DFT results

According to r2SCAN meta-GGA, Ir migration by the vacancy mechanism in Ru (space group P63/mmc) (on Ru's site, paired with a vacancy of Ru) has an iridium Bader net charge in the minimum-energy state of -0.43 e, a μ(Ir) in the lowest-energy state of 0 μB, a ΔV_rel (ground state) of -3.6 Å3 and a shortest Ir-Ru distance in the lowest-energy state of 2.64 angstrom.